When Ru_Zr in ZrSi2 (zirconium silicide) (space group Cmcm) is calculated with PBEsol on r²SCAN geometries (remark: not checked against measurements), the solution energy of Ru relative to bulk Ru and bulk Zr is 2.73 eV.

We ran DD-RSH-CAM on Ag_Mo in 3R-MoS2 (space group R3m) and found that its max. stable charge state q is 0.00 e.

When Ni(CO)4* → Ni(CO)3* + CO* on Si-terminated NiSi2(111) with 5.2 CH3 nm⁻² preadsorbed (1.15 nm² cell) is calculated with harmonic transition-state theory on RPBE//rev-vdW-DF2 (remark: any barrier to entering the layer is left out; may be too fast, as any rise to the separated fragments isn't counted), the log₁₀ of the reaction probability per gas-surface collision at 300 °C, without blocking by the layer is -21.8.

We ran LAK ΔSCF on r²SCAN geometries on an O atom (neighbours Ga at 1.88 Å (which has 4 O), Ga at 2.02 Å (5 O), In at 2.28 Å (6 O), In at 2.49 Å (6 O)) in amorphous In-Ga-Zn-O (In:Ga:Zn = 3:2:1) (defect-free, quenched sample 3) (remark: not checked against measurements; a learned potential made the glass) and found that its oxygen 1s core-level binding energy minus its mean value in the film without defects is 0.07 eV.

We ran r²SCAN on r²SCAN+rVV10 geometries on a surface Al atom (bonded to 3 O, and to N of the adsorbate; 0.4 Å above the adsorbate-free surface's top heavy atom) beside intact adsorbed SiH2(NMe2)2 on Al2O3(0001) (α phase, clean surface) (coverage 0.73 per nm²) (remark: partly dissociated, with a bond stretched by over 18%; a bond of the surface opens) and found that its Bader atomic charge q(Al) in the electronic ground state is 2.46 e and its final-state partial charge on Al from Bader analysis, including the charge of the core hole is 2.92 e.

We ran PBEsol on r²SCAN geometries on diffusion of interstitial Ge in Ta5N6 (tantalum nitride) (space group P6_3/mcm) (remark: not checked against measurements; a lower path may be missing; may be a little too low, as the path may rely on the cell's periodic images) and found that its in-plane migration barrier, (001) plane is 3.56 eV, its upper-bound activation energy for migration in three dimensions is 7.27 eV and its dissolution energy of Ge at the rate-limiting saddle point (reference: bulk germanium) is 7.80 eV.

When an ordered monolayer of the alkyne C12H5F17 (R-C≡CH → RCC* + ½ H2, R = 1H,1H,2H,2H-perfluorodecyl) on bare Pt(111) (3 molecules per nm², 1 per cell) is calculated with BEEF-vdW on rev-vdW-DF2 geometries (remark: this kind of calculation missed its lab check; such changes were mostly too negative), the Φ_coated − Φ_uncoated is -0.35 eV.

We ran optB88-vdW//rev-vdW-DF2 on the reaction MoO2(acac)2* → MoO2(acac)* + acac* on Mo(110) precovered with 5.7 CH3 per nm² (1.75 nm² cell, acac: acetylacetonate) (remark: the same calculation in rev-vdW-DF2 missed its lab check on clean surfaces' barriers; only an estimate, as no saddle converged) and found that its E_a from the adsorbed reactant is 1.74 eV, its energy of the activated complex relative to the reactant in the gas phase is -2.41 eV and its ΔΔE_TS (covered − clean, each vs. gas phase) is 3.50 eV.

We ran HSE06 on r²SCAN+rVV10 geometries on antipolar orthorhombic (Pbca) ZrO2 (clamped to the polar phase's (101) plane at +1% biaxial strain, in its own lowest orientation) (remark: not checked against measurements) and found that its HOMO offset relative to the polar Pca2_1 film, with levels aligned at the anions is -0.12 eV and its conduction-band offset relative to the polar Pca21 film (anion-aligned) is -0.22 eV.

When an N atom (bonded to 2 C and Zr; accepting an H bond from O; one of 4 alike) of intact adsorbed Zr(NMe2)4 on 4H-SiC(0001), with one OH on each top Si atom (coverage 1.02 per nm²) is calculated with r²SCAN on r²SCAN+rVV10 geometries (remark: an idealized termination; at best metastable, as a reacted form is lower), the Bader atomic charge q(N) in the electronic ground state is -1.27 e, the final-state partial charge on N from Bader analysis, including the charge of the core hole is -1.20 e, the Bader electrons gained by the adsorbate upon core-hole creation (overestimates the charge transfer) is 0.13 and the initial-state N 1s CLS range over like atoms (max − min) is 0.44 eV.

When Si on Al's site next to Si on Al's site in zinc-blende AlAs (space group F-43m) (charge 0, atom: As with 1 Si at 2.34 Å and 2 Al at 2.46 Å, 2.3 Å from the defect) is calculated with PBEsol ΔSCF on r²SCAN geometries (remark: such values missed their lab check; one k-point can split like atoms by about 0.3 eV), the As 3d core-level shift relative to the perfect crystal is -0.24 eV.

We ran r²SCAN on a Ga atom (bonded to 4 O; to 5 O without the defect; 2.40 Å from the defect) at an O vacancy (charge +2; the missing O was bonded to 1 In and 2 Ga; nearest metals Ga at 2.4 Å, In at 2.5 Å, Ga at 3.4 Å, In at 3.4 Å and Ga at 3.4 Å) in amorphous In-Ga-Zn-O (In:Ga:Zn = 2:3:1) (remark: such values missed their lab check; a learned potential made the glass; includes a lasting rearrangement of the glass) and found that its ⁷¹Ga quadrupolar coupling constant C_Q is 20.5 MHz and its electric-field-gradient (EFG) asymmetry η is 0.16.

We ran RPBE on NbAl3 (space group I4/mmm) (D022 structure, in shear on (001) along [010], other stresses relaxed) (remark: past the first instability in r2SCAN) and found that its shear stress based on instantaneous area at a shear strain γ of 24.5% is 17.0 GPa, its shear stress based on instantaneous area at a shear strain γ of 28% is 17.6 GPa, its shear stress based on instantaneous area at a shear strain γ of 31.5% is 17.7 GPa and its shear stress based on instantaneous area at a shear strain γ of 35% is 17.2 GPa.

We ran rev-vdW-DF2 on an ordered monolayer of the thiol C6H6S (R-SH → RS* + ½ H2, R = phenyl) on theta-TaN(0001) terminated by Ta (3.84 molecules per nm², 2 per cell) (remark: this kind of calculation missed its lab check; such tilts were far too large; a ring has leant over, and binds through its carbons) and found that its average tilt of the tails away from the perpendicular to the surface is 47.5 degrees.

We ran PBEsol on HSE06 geometries on Zr on Al's site next to a vacancy of Al in wurtzite AlN (space group P63mc) (charge 0, spin 1, about Cs symmetry, nucleus: Al with 4 N at 1.87 to 1.89 Å, 1.87 Å from the atom with the most spin, mean of 2 alike, the lower in isotropic coupling's size of 2 such) (remark: the sign means little, as η is near 1) and found that its ²⁷Al quadrupolar coupling constant is -3.17 MHz.

We ran rev-vdW-DF2//r²SCAN+rVV10 on EtCOOH adsorbed on bare monoclinic HfO2(-111) (coverage 0.76 per nm², intact) (remark: at best metastable, as a reacted form is lower in r2SCAN+rVV10; a bond of the surface opens) and found that its E_slab+ads − E_slab − E_ads,free is -1.68 eV.